crystal, space group, system, theory, strain energy per atom [meV/atom], uniaxial normal stress (compression negative) [GPa]
β-TaNO, P21/c, -3.6% uniaxial strain along [001], PBE, 17.84, -14.12